First-principles data

[GGA-PBEsol] praseodymium oxytelluride (I4/mmm), (1 0 0) facet, 5.9-Å-thick slab: density of states N(E) averaged over approximately EF ± 0.2 eV = 2.410 states/eV per atom, spin polarisation near the Fermi level = 97.48 %, largest atomic spin magnetic moment = 1.850 μB
[HSE] Ni2La2GeSi (P-6m2), (11-20) facet, 4.1-Å-thick slab: density of states N(E) averaged over approximately EF ± 0.2 eV = 0.711 states/eV per atom